DFT results

Formula, Symmetry, Case, Method, Remark, Result
tetragonal Pb₅S₄Se (1 0 0) surface, "I4/m, #87", 9.4 Å thin film, HSE06, -, electron affinity 3.20 eV
tetragonal TaVW₄, "P4/mmm, #123", -, MVS, -, density of states within about 0.4 eV of the Fermi level 0.520 states/eV per atom
monoclinic Ca₂GaPt₂Sn₃, "Cm, #8", -, r2SCAN, -, elastic Debye temperature 242.8 K
triclinic BaBi₃Pt, "P1, #1", "potassium-on-barium substitution, 1 of 6 replaced", r2SCAN, -, substitution energy 1.40 eV
rhombohedral Cd₄HgSTe₄ (112̄0) surface, "R3m, #160", 4.5 Å thin film, HISS, -, electron affinity 3.23 eV
cubic K₂Po (potassium polonide), "Fm3̄m, #225", "(1 1 1) surface, 19.1 Å thin film", HSE06, -, calculated band gap 2.29 eV
orthorhombic Hg₂S₅Zn₃, "Imm2, #44", -, HISS+SOC, -, calculated smallest direct gap 2.069 eV
tetragonal N₄Ta₂Zn, "I4₁/amd, #141", "copper-on-zinc substitution, 1 of 4 replaced", r2SCAN+D3(BJ)-ATM, "doubtful: the moment doesn't fit the electron count, so bands are partly filled on this k-mesh", net spin moment of the cell 0.875 μB; largest spin moment on one atom 0.414 μB
hexagonal InSc₂Se (112̄0) surface, "P6₃/mmc, #194", 7.3 Å thin film, HSE06, -, calculated band gap 0.00 eV
triclinic Ge₃O₁₆SiSr₈, "P1, #1", -, MS0, doubtful: it includes the strain energy of another functional's geometry, formation energy -2.84 eV/atom
ζ′-Au₅Sn (101̄0) surface, -, 7.4 Å thin film, r2SCAN, doubtful: it includes the strain energy of another functional's geometry, surface energy 0.80 J/m2
tetragonal O₆Rh₂W (0 0 1) surface, "P4₂/mnm, #136", 18.0 Å thin film, r2SCAN+SOC, -, ionization potential 4.30 eV
trigonal Cr₂MoS₂Se₄, "P3m1, #156", -, PBEsol+DMFT, -, largest lasting moment of a d shell in the paramagnet 0.161 μB; largest instantaneous moment of a d shell 2.088 μB
Pd3Ag, Cmmm, "neutral Ag vacancy, 32-atom cell, Ag-rich", HSE06, doubtful: it includes the strain energy of another functional's geometry, formation energy 1.33 eV
hexagonal Li3Sb, P63/mmc, "neutral Sb interstitial, under +2.4% of biaxial strain in the (0001) plane, 24-atom cell, Sb-rich", SCAN, doubtful: it includes the strain energy of another functional's geometry, formation energy 1.17 eV
monoclinic CdMg₄O₆Zn, "Cm, #8", "neutral magnesium monovacancy (site 1 of 4), 36-atom supercell", r2SCAN, -, calculated widest gap near the Fermi level 2.185 eV; calculated gap between filled and empty levels 0.000 eV